Hf2ZrTi2N5 (No. 12), neutral nitrogen vacancy (V_N) (next to 2 Hf, 2 Ti and 2 Zr), 30-atom supercell | r2SCAN+SOC | DOS within ~0.4 eV of E_F 0.400 states/eV per atom
m-hafnium dioxide, (001) slab, film thickness 5.2 Å | DFT-PBE | IP 7.19 eV
HfZrN (No. 31), (100) slab, film thickness 8.2 Å | DFT-r2SCAN (remark: doubtful: it includes the strain energy of another functional's geometry) | surface energy per unit area 2.44 J/m^2
Cd5MgS5Se (No. 157), (10-10) slab, film thickness 12.4 Å | HSE06@PBE | IP 6.74 eV